Simulation summary

1. water-solvated [Zn(CH2N5)(OH)(H2O)3] complex, distorted trigonal bipyramidal, singlet, ligand bound by 1 ring N; ligand, in any protonation state: 5-aminotetrazolate: ωB97M-V/SMD//B3LYP-D4 with no outer waters Zn IAO atomic charge 1.54 e, intrinsic atomic orbital charge on the 5-aminotetrazolate ligand -0.77 e, net charge of the coordinated OH group in the intrinsic atomic orbital basis -0.83 e, IAO charge per coordinated H2O (avg.) 0.02 e, highest IAO charge on any H atom 0.435 e